Computed values

r2SCAN gives RuAl (CsCl prototype), Σ5 (310)[001] symmetric tilt GB, Mn on Ru site (solute on the roomiest Ru site, 0.84 nm² of boundary per solute atom) (remark: not checked against measurements) a ΔE_seg from a substitutional site in bulk RuAl (negative = attractive) of -0.40 eV.